Simulation summary

| Crystal | Space group | System | Method | Remark | log10 of the vacancy concentration per host atom required to trap 50% of the F at 100 °C | log10 of the vacancy concentration per host atom required to trap 50% of the F at 400 °C | log10 of the vacancy concentration per host atom required to trap 50% of the F at 800 °C |
|---|---|---|---|---|---|---|---|
| MoP | P-6m2 | F trapped at a vacancy of P | RPBE on rescaled r2SCAN geometries | not checked against measurements | -40.1 | -22.8 | -14.8 |